Computed values

Crystal & Symmetry & Case & Theory & Remark & Result \\
\hline
a shorted capacitor of polar (Pca21) Hf0.5Zr0.5O2 (001) between Ti-ended TiN(111) electrodes & - & 8 cation planes thick, ordered alloy, rock-salt TiN strained to fit the film, single domain, polarization counted from cubic fluorite, with Si in place of all the outermost cations at its top interface, at the top electrode & LDA on r2SCAN+rVV10 geometries & the same calculation in r2SCAN+rVV10 missed its lab check; an interface reacted; includes any change in the interface's bonding & change in the electron barrier on polarization switching (pointing away from the electrode minus toward it) 1.04 eV \\
tetragonal TiSrO$_{3}$ & - & Re$_{Ti}$, spin magnetic moments of 0 and 1 μB in charge states +3 and +2, respectively & DD-r2SCAN + one-dimensional multiphonon theory with HSE06 coupling & the carrier changes its orbital on the way; depends on the cell's size; may include a distortion of the host itself; depends on where the coupling is taken; such values missed their lab check badly, and real capture can be far faster & direct multiphonon capture cross-section at 300 K (hole capture at charge +2) 1.1e-20 cm² \\
reaction MoCp2Cl2* + Al(CH3)3* → MoCp2Cl* + Al(CH3)3Cl* on Mo(110) & - & - & harmonic transition-state theory on r2SCAN+rVV10//rev-vdW-DF2 & the same calculation in rev-vdW-DF2 missed its lab check on barriers; a pose with a barely broken bond is lower; an adsorbate's ring lies on the surface, and has nearly left its metal; the barrier may be far too high, as the path may not begin at the reactant's lowest pose; only an estimate, as no saddle converged & log10 of the backward rate constant in s⁻¹ (300 °C, per site at unit coverages) -11.7 \\
bare ZrN(100) & - & ordered monolayer of the amine C4H11N (R-NH2 → RNH2*, R = butyl), 4.77 molecules per nm², 1 per cell & optB88-vdW on rev-vdW-DF2 geometries & not checked against measurements; noisy by about 0.05 eV & work function of the uncoated surface 2.71 eV \\
rock-salt MgO & - & Ag$_{Mg}$, charge +1, spin 1, about Oh symmetry, nucleus: O with 5 Mg at 2.11 to 2.13 Å and 1 Ag at 2.15 Å, 2.15 Å from the atom with the most spin, mean of 6 alike & HSE & - & net p spin on the atom (in its PAW sphere) 0.167 electrons \\
4-layer GaSe stack with AbbA BccB AbbA BaaB stacking & - & site order: bottom to top, uppercase = anion & rev-vdW-DF2 & not checked against measurements; sensitive to the choice of valence shells & interlayer binding energy (per interface) 15.59 meV/Å² \\
wurtzite AlN & #186 & Be$_{Al}$–C$_{N}$ complex, charge -1, spin 1/2, about C3v symmetry, nucleus: Al with 4 N at 1.88 to 1.90 Å, 4.32 Å from the atom with the most spin, mean of 6 alike & DD-PBE0 on HSE06 geometries & the isotropic part lacks core polarization & isotropic ²⁷Al hyperfine coupling a 1.04 MHz; axial ²⁷Al hyperfine coupling b (A∥ = a + 2b) 0.33 MHz \\
interstitial O in non-crystalline Ga-Zn oxide of metal ratio Ga:Zn = 1:2 & - & site that relaxes to a peroxide ion in charge state 0, with one O bonded to two Ga at 1.94 and 1.94 Å and the second O to two Zn at 2.05 and 2.06 Å & HSE & a learned potential made the glass; not checked against measurements, and a related check on crystals missed; a single hole may be bound too weakly; one site in one model; a lower form exists; includes a lasting rearrangement of the glass & transition level below conduction band (-1/-2) 1.79 eV; transition level above valence band (-1/-2) 1.00 eV \\
gas-phase ion-pair formation e⁻ + BMe2(OPh) → BMe2⁺ + OPh⁻ + e⁻ & - & - & CCSD(T)//ωB97X-D3(BJ) & not checked against measurements & thermochemical threshold energy at 0 K 8.93 eV \\
Si–Ge oxidation by H$_{2}$O$_{2}$(aq) in SiGe modeled as the Si(OH)$_{3}$-Ge(SiH$_{3}$)$_{3}$ cluster & - & reactants plus 3 explicit H2O, etchant conc. 1 M, multistep oxidative route & PBE0-D3(BJ)/SMD//B3LYP-D4 & this method missed its lab check & Gibbs energy of the reactant complex relative to the separated reactants (25 °C) 15.7 kJ/mol; Gibbs energy of the intermediate relative to the separated reactants (adduct, 25 °C) 67.9 kJ/mol; Gibbs energy of the second transition state relative to the separated reactants (Ge-O forms, Si-Ge breaks, O-O breaks and 2 H transfers, 25 °C) 68.7 kJ/mol; Gibbs energy of the product complex relative to the separated reactants (25 °C) -418.7 kJ/mol \\
α-cristobalite SiO2(101) with 4.9 single silanols per nm² & - & reaction O-H* + SiH3(NsBu2) → O-SiH2(NsBu2)* + H2 (first ligand exchange; NsBu2 = di-sec-butylamido), 1.63 nm² cell & r2SCAN+rVV10 & - & calculated gap of the thin slab with its surface states (before the step) 6.71 eV; calculated gap of the thin slab with its surface states (at the transition state) 4.64 eV; calculated gap of the thin slab with its surface states (after the step, with any gaseous product gone) 4.79 eV \\
amorphous 3:2:1 indium-gallium-zinc oxide & - & In atom (neighbours O at 2.14, 2.14, 2.22, 2.22 and 2.53 Å; H at 1.91 Å; nearest metal Ga at 3.00 Å; 1.91 Å from the defect) at an O vacancy holding two H (charge 0; as two H on metals; the missing O was bonded to 2 In and 1 Ga; nearest metals Ga at 2.0 Å, In at 2.0 Å, In at 2.2 Å, Ga at 3.2 Å and Ga at 3.4 Å) & r2SCAN ΔSCF & not checked against measurements; a learned potential made the glass & core-level In 3d binding-energy shift (relative to its element's mean in the defect-free film) 0.16 eV \\
low-density amorphous InGaZnO$_{4}$ (4.75 g/cm³) & - & O atom (bonded to 1 In and 2 Ga; to 1 In, 2 Ga and 1 Zn without the defect; 3.12 Å from the defect) at an O vacancy (charge +2; the missing O was bonded to 1 In, 1 Ga and 2 Zn; nearest metals Zn at 1.9 Å, Ga at 2.2 Å, In at 2.6 Å, Zn at 2.7 Å and Zn at 3.0 Å) & r²SCAN & such values missed their lab check; a learned potential made the glass; includes a lasting rearrangement of the glass; the sign means little, as η is near 1 & quadrupole coupling C_Q of ¹⁷O -3.79 MHz; field-gradient asymmetry η 0.90 \\
Si$_{0.5}$Ge$_{0.5}$(100)-(2×1) with one Cl per dimer atom & - & etch step Cl(g) → Cl (on its neighbour Si), with none of the surface's bonds parted (the first reaction of Cl• near the Ge-Si back bond of (*Si)2(*SiCl)GeCl), near the site: one Si atom starts bonded to Si at 2.35, Ge at 2.38, Ge at 2.40, Ge at 2.40 Å, 1.22 nm² cell & HSE06-D3(BJ)//r2SCAN+rVV10 with a ωB97M-V cluster correction & not checked against measurements; one random arrangement of the alloy; without the halogen atom's spin-orbit coupling & adsorption energy before reaction (negative if bound) -0.21 eV \\
otherwise bare InAs(110) & - & reaction AsH2* → AsH* + H* (decomposition of an adsorbed fragment; the group's H moves to a surface As atom that is three or more bonds from its site) at two bonded surface atoms (In-AsH2 and As-H), surface cell area 1.57 nm² & rev-vdW-DF2//r2SCAN+rVV10 & not checked against measurements; the surface rearranged as it relaxed & reaction energy 0.79 eV; reaction energy (to the product, at the best site found) 1.21 eV \\
a-InZnO (In:Zn = 2:1) & - & O atom (neighbours Zn at 1.92 Å (which has 4 O), In at 2.07 Å (6 O), In at 2.09 Å (5 O)), defect-free, melt-quenched sample 4 & LAK ΔSCF on r2SCAN geometries & not checked against measurements; a learned potential made the glass & core-level O 1s binding-energy shift (relative to its element's mean in the defect-free film) -0.59 eV \\
Ge(100)-(2×1):H (one H on each dimer atom) with 3.1 H per nm² replaced by F & - & surface unit cell of 1.28 nm² & rev-vdW-DF2//r2SCAN+rVV10 & r2SCAN+rVV10 missed its lab check on level shifts & shift of the vacuum level from the unmodified surface (against the potential deep in the slab) 1.13 eV \\
decomposition of surface-bound CH$_{3}$CH$_{2}$OH to surface-bound CH$_{2}$CH$_{2}$OH and H on Ru(0001) with 5.9 coadsorbed CH$_{3}$ per nm² & - & 1.02 nm² surface supercell & optB88-vdW//rev-vdW-DF2 & not checked against measurements & reaction energy (each species adsorbed separately) -0.15 eV \\
cassiterite (SnO$_{2}$) & - & Cr$_{Sn}$, spin magnetic moments of 2 and 1 μB in charge states +2 and +1, respectively & DD-r2SCAN & the spin is unsure; such values missed their lab check & relaxation energy (charge +2, from the geometry of charge +1) 1.27 eV; Huang Rhys factor (charge +2, from the geometry of charge +1) 41; effective phonon energy (charge +2, along the +2/+1 configuration coordinate) 27 meV; relaxation energy (charge +1, from the geometry of charge +2) 1.28 eV; Huang Rhys factor (charge +1, from the geometry of charge +2) 40; effective phonon energy (charge +1, along the +2/+1 configuration coordinate) 27 meV \\
α-Al$_{2}$O$_{3}$ & #167 & Ge$_{Al}$–Hf$_{Al}$ complex, charge +1, spin 1/2, about C3 symmetry, nucleus: O with 1 Ge at 1.83 Å and 3 Al at 1.88 to 2.05 Å, 1.83 Å from the atom with the most spin, mean of 3 alike & HSE & this charge is never the stable one & isotropic ¹⁷O hyperfine coupling a -65.7 MHz; axial ¹⁷O hyperfine coupling b (A∥ = a + 2b) -11.0 MHz; quadrupole coupling eQVzz/h of ¹⁷O -3.83 MHz; field-gradient asymmetry η 0.77; net spin on the atom (in its Voronoi cell) 0.063 electrons; net s spin on the atom (in its PAW sphere) 0.007 electrons \\
Si(110), with one H on each top Si atom, then modified (added HCl: 3.2 per nm²) & - & recoil ejection of Cl from the surface, kick along the outward normal to the Cl atom, which has 1 Cl-Si bond to the surface and is outermost, 1.25 nm² cell at 0 K, one trajectory after a recoil of 5.304 eV, the departing fragment being the kicked atoms with any ligands that hung on them, less any that have broken away & r2SCAN molecular dynamics & - & rise of the departing fragment (at 9.88 fs) 0.52 Å; rise of the departing fragment (at 21.43 fs) 1.05 Å; rise of the departing fragment (at 34.54 fs) 1.54 Å; rise of the departing fragment (at 52.14 fs) 2.02 Å; rise of the departing fragment (at 159.94 fs) 2.50 Å; rise of the departing fragment (at 222.37 fs) 3.01 Å \\
gaseous Ru(C4H6) & - & name: (butadiene)ruthenium & G0W0@ωB97X-D3(BJ)//ωB97X-D3(BJ) & not checked against measurements & binding energy of occupied level 7 (counted from the highest, with levels of like energy grouped) 13.0 eV; binding energy of occupied level 8 (counted from the highest, with levels of like energy grouped) 13.6 eV; binding energy of occupied level 9 (counted from the highest, with levels of like energy grouped) 14.6 eV; binding energy of occupied level 10 (counted from the highest, with levels of like energy grouped) 16.4 eV; binding energy of occupied level 11 (counted from the highest, with levels of like energy grouped) 17.4 eV; binding energy of occupied level 12 (counted from the highest, with levels of like energy grouped) 20.2 eV \\
rhombohedral Sb2Te3 & R-3m & interstitial W & HSE & a lower state may be missing; a charge may not be stable; this method missed its lab check & highest stable charge 2 e; lowest stable charge 0.00 e \\
baddeleyite-type HfO$_{2}$ & - & Lu$_{Hf}$–S$_{O}$ complex, charge 0, spin 1/2, on the O site with 3 Hf at a mean 2.08 Å, about C1 symmetry, nucleus: O with 2 Hf at 2.02 to 2.08 Å and 1 Lu at 2.17 Å, 3.06 Å from the atom with the most spin & HSE & this charge is never the stable one & net p spin on the atom (in its PAW sphere) 0.014 electrons \\